Q: What does ωB97M-V/C-PCM//B3LYP-D4 give for the aqueous reaction H2O + H16Ge10 (SMILES [GeH2]1[GeH]2[GeH2][GeH]3[GeH2][GeH]1[GeH2][GeH]([GeH2]2)[GeH2]3) → H18Ge10O (SMILES [OH][GeH]1[GeH2][GeH]2[GeH2][GeH]([GeH3])[GeH2][GeH]([GeH2]1)[GeH2]2) (solutes in molecular (undissociated) form, 1 M in pure water, implicit solvation only) (remark: checked against only a few measurements)?
A: The ΔG at 25 °C is 62.1 kJ mol⁻¹.

Q: What does RPBE//rev-vdW-DF2 give for the surface reaction SiH3Cl* ⟶ SiH3* + Cl* over Si-terminated MnP-type RhSi (011) (b < a < c) bearing 12.6 Si per nm² of precoverage (A = 1.58 nm²) (remark: the surface itself rearranges; the search may have missed a lower arrangement of the layer)?
A: The transition-state energy relative to the separately adsorbed products is 1.55 eV.

Q: What does HSE06 ΔSCF on r2SCAN+rVV10 geometries give for a C atom (in a molecule with no bond to the surface; bonded to 3 H and N; one of 4 alike) of intact adsorbed SiMe2(NMe2)2 on hydroxylated α-Al2O3(0001), with 15.3 bridging OH per nm² (coverage 0.73 per nm²) (remark: its lab check passed, but had no case like this)?
A: The C 1s binding energy (referenced to the vacuum level of the adsorbate-free surface, calibrated to one measured line) is 290.27 eV.

Task: estimate the PBEsol on HSE06 geometries result for Mg_Al-Mg_Al in wurtzite aluminum nitride (charge -1, spin 1/2, about Cs symmetry, nucleus: Mg with 4 N at 2.00 to 2.07 Å, part of the defect, 2.07 Å from the atom with the most spin) (remark: the isotropic part lacks core polarization).
Answer: A_iso(²⁵Mg) 3.28 MHz and anisotropic ²⁵Mg hyperfine coupling constant b (A∥ = a + 2b) -0.85 MHz